{"formula": "HCOOH* dissociation to CHOH* + O* on C2H5/Ru(0001) with 4.9 C2H5 species/nm²", "case": "in-plane cell area 1.02 nm²", "xc": "RPBE//rev-vdW-DF2", "remark": "the layer has a lower arrangement that the search missed; the barrier may be too high, as the path starts above the reactants' lowest state; the search may have missed a lower arrangement of the layer; the reactant is unbound in this method, so this means little", "activation energy (Ea) relative to the adsorbed reactant state [eV]": 1.41}